Crystal & Space group & System & experiment & Functional & Remark & Highest phonon wavenumber at q = 0 (without LO–TO splitting) [cm⁻¹] \\
\hline
ordered Rb0.5Cs0.25K0.25AgSe & C2/m & - & - & DFT (PBEsol) & without LO-TO splitting & 178 \\
rock-salt HfC & Fm-3m & +1.5% uniaxial strain along [110] & - & DFT (PBEsol) & without LO-TO splitting & 460 \\
BiSbSTeSe & Cm & +2% equibiaxial strain in (100) & - & rVV10 & without LO-TO splitting & 205 \\
PdSe2Cl6 & P-1 & at 4 GPa & - & rVV10 & without LO-TO splitting & 377 \\
Mg4As2O & I4/mmm & - & - & DFT-LDA & without LO-TO splitting & 527 \\
LaPdZnGe2 & I-4m2 & +2% equibiaxial strain in (110) & - & PET-MAD-S 1.6 (machine-learned potential) & without LO-TO splitting & 198 \\
ordered ZnSi0.5Ge0.5Se3 & R3 & uniaxially strained by +1.5% along [0001] & - & DFT-LDA & without LO-TO splitting & 370 \\
ordered Ta2.5Nb0.5C2 & P4/m & pressure: 1.5 GPa & - & DFT (PBEsol) & without LO-TO splitting & 569 \\
β-Sn & - & - & highest zone-centre phonon 126.6 cm⁻¹ (β-Sn, Γ5 mode, zero-pressure value of fit to pressure data, Raman spectroscopy) & DFT (r2SCAN) & without LO-TO splitting & 126 \\
V4AlSnC2 & P-6m2 & - & - & PET-MAD-S 1.6 (machine-learned potential) & without LO-TO splitting & 657 \\
ordered CuAl0.5Ga0.5S2 & I-4 & - & - & DFT (PBEsol) & without LO-TO splitting & 431 \\
ordered Sn0.5Ge0.25Si0.25 & R3m & - & - & DFT (r2SCAN) & without LO-TO splitting & 368 \\
PdAuIn2 & P-3m1 & -3% equibiaxial strain in (0001) & - & PET-OMat-S (machine-learned potential) & without LO-TO splitting & 151 \\
MgAg2GeSe4 & I-42m & - & - & DFT (r2SCAN) & without LO-TO splitting & 287 \\
ordered Ge0.5Si2.5C & Pmm2 & under uniaxial strain of +3.6% in the [100] direction, other dimensions fixed & - & hybrid DFT (HSE06) & without LO-TO splitting & 667 \\
SrRu2As2 & I4/mmm & - & - & DFT (PBEsol) & without LO-TO splitting & 280 \\
NaBC & P63/mmc & - & - & DFT (r2SCAN) & without LO-TO splitting & 1071 \\
InSbTe2 & P4/mmm & - & - & MACE-MPA-0 (machine-learned potential) & without LO-TO splitting & 94 \\
SrBaSi & P42/mmc & - & - & DFT (PBEsol) & without LO-TO splitting & 207 \\
PbWF6 & R-3 & - & - & DFT (r2SCAN) & without LO-TO splitting & 568 \\
Nb5VCN5 & P3m1 & - & - & DFT (PBEsol) & without LO-TO splitting & 695 \\
Y3Ru2In & P4/mmm & - & - & PET-OMat-S (machine-learned potential) & without LO-TO splitting & 203 \\
NaPS2 & R3m & - & - & PET-OMAD-S (machine-learned potential) & without LO-TO splitting & 385 \\
SrCa2Zn2 & Cmmm & - & - & hybrid DFT (HSE06) & without LO-TO splitting & 171 \\